DFT results

At the r²SCAN level, Ag-site W in phi-AgIn₂ [I4/mcm, tetragonal] (1 in 8) shows a cell parameter a of 6.889 Å, a lattice parameter c of 5.630 Å, a mean distance between the dopant and its 10 nearest neighbours of 2.881 Å and an atomic volume change ΔΩ/Ω0 of -0.593 %.
At the r²SCAN level, V₃IrRh [Cmmm, orthorhombic] shows an Ir–neighbour distance averaged over the 4 closest atoms of 2.522 Å.